Calculated properties

r2SCAN meta-GGA gives Ga5InPt3 (space group Imm2) a magnetic moment of 0.00 μB per atom. r2SCAN meta-GGA gives Au3Os4Hf6 (space group I4/mmm) a volume of 17.7 Å³ per atom. r2SCAN meta-GGA gives Y2Ba3Ge3O12 (space group Ia-3d) a bulk modulus of 110 GPa. HSE06 hybrid DFT predicts that AlScO3 (space group Pnma) has a calculated band gap of 6.66 eV. vdW-DF-cx predicts that RbTlPdI4 (space group Pmmm) has a density of 5.18 g/cm³ and an energy above competing phases of 35 meV/atom. r2SCAN meta-GGA gives PtNi2 (space group C2/m) a magnetic moment of 0.65 μB per atom. r2SCAN meta-GGA gives PdIr2Co (space group R3m) a magnetic moment of 0.00 μB per atom. r2SCAN meta-GGA gives NiAs2O6 (space group P-31m) a shear modulus of 97 GPa and a Young's modulus of 246 GPa. r2SCAN meta-GGA predicts that the (221) face of InBe3BP4 (space group P-43m) has a surface energy of 0.34 J/m². r²SCAN+rVV10 gives the (21-30) face of BiIn2 (space group P63/mmc) (remark: perhaps lowered by a distortion) a surface energy of 0.48 J/m². r2SCAN meta-GGA gives Ta2Ba4S9 (space group C2/c) a density of 4.72 g/cm³ and a cohesive energy of 5.28 eV/atom. r2SCAN meta-GGA gives a neutral O monovacancy in Ta4Hf3ScBa8O24 (space group P4/mmm) (O-rich) a formation energy of 6.82 eV. r²SCAN+rVV10 gives NaLi2Ti4Ga5 (space group P4/nmm) a volume of 17.8 Å³ per atom. r²SCANh predicts that SrZn15S16 (space group P3m1) has a formation energy of -1.05 eV per atom. r²SCANh gives Ti12Zr4PdPb15O48 (space group Cm) a density of 7.64 g/cm³. r2SCAN meta-GGA predicts that the (001) surface of Na2MgPd2 (space group I4/mmm) has a surface energy of 0.21 J/m². r2SCAN meta-GGA gives SnAlTi (space group P4/nmm) a shear modulus of 54 GPa and a Young's modulus of 134 GPa. r2SCAN meta-GGA gives the (001) surface of BaW4Al2B4 (space group I-42m) a work function of 2.29 eV. r2SCAN meta-GGA gives Y2SrSi3O10 (space group P-1) a magnetic moment of 0.00 μB per atom. r²SCAN+rVV10, without spin-orbit coupling, averaged at 300 K, over all directions gives K3NaTe2O6 (space group P-3) a mean hole mass of 7.48 mₑ. r2SCAN meta-GGA gives GaCsS2-mC16 a density of 3.51 g/cm³, an energy above competing phases of 12 meV/atom and a cohesive energy of 3.61 eV/atom. r²SCAN+U predicts that NaMn2FeO6 (space group Pnma) has a calculated band gap of 1.57 eV. r2SCAN meta-GGA predicts that the (010) surface of Hf3Sn7O20 (space group Cmmm) has a surface energy of 1.24 J/m². r²SCAN+U gives MnGeTeO6 (space group P312) a largest atomic moment of 4.35 μB, a magnetisation of 0.00 T and a lead of parallel spins over the best other order of -4 meV per magnetic atom.